Computed values

NbN (niobium(III) nitride) [I41md], under biaxial strain of -0.75% in the (001) plane by PET-OMAD-S (machine-learned potential) → energy relative to the unstrained cell 2.480 meV/atom, mean in-plane stress, positive in tension -5.069 GPa
MgGeO2 [Amm2] by MACE-MPA-0 (machine-learned potential) (remark: without LO-TO splitting) → top optical phonon 519 cm⁻¹
Mn2Pd [P-3m1] by PET-OMat-S (machine-learned potential) (remark: not the ground state) → lowest optical phonon at the zone centre (negative if imaginary) 90.59 cm⁻¹
NiTiGe [F-43m], fixed TiNiSn cell by PBE → largest spin moment on one atom 0.000 μB, Poisson's ratio (Hill average) 0.177, longitudinal speed of sound in a polycrystal 5.057 km/s, transverse speed of sound in a polycrystal 3.167 km/s, elastic Debye temperature 399.6 K